crystal; case; method; Bader atomic charge of the Cu atom taking part in the reaction, at the transition state [e]; Bader atomic charge of the Ta atom taking part in the reaction, at the transition state [e]; Bader atomic charge of the Cl atom taking part in the reaction, at the transition state [e]
clean Cu(111); "reaction TaCl5 → TaCl4* + Cl* at a full inhibitor layer of butanethiol (bound by BuSH → C4H9S* + ½ H2; 6.1 per nm²), less one molecule per cell,, supercell area of 1.48 nm²"; r2SCAN+rVV10; 0.13; 2.25; -0.60